Simulation summary

With HSE06 hybrid DFT, we obtain for Vac_Si-O_i in 4H-CSi (space group P6_3mc, hexagonal) (4H polytype, charge -1, spin 1/2, on the hexagonal site of Si, about Cs symmetry, nucleus: Si with 4 C at 1.87 to 1.90 Å, 4.56 Å from the atom with the most spin, mean of 2 alike) (remark: the isotropic part lacks core polarization) a Fermi-contact hyperfine coupling a for silicon-29 of -10.9 MHz and an anisotropic part b of the silicon-29 hyperfine interaction (where A∥ = a + 2b) of -1.29 MHz.